Q: What does r2SCAN ΔSCF on r2SCAN+rVV10 geometries give for a surface Zn atom (bonded to 3 O, and to O of the adsorbate; 1.4 Å below the adsorbate-free surface's top heavy atom) beside intact adsorbed iPrOH on hydroxylated wurtzite ZnO(0001) surface with 5.6 OH per nm² in bridge sites (areal coverage of 0.92 per square nanometer) (remark: the slab has an unscreened polarization field; at best metastable, as a reacted form is lower; a bond of the surface opens)?
A: The ΔBE_final(Zn 2p3/2) vs. substrate peak is 0.14 eV.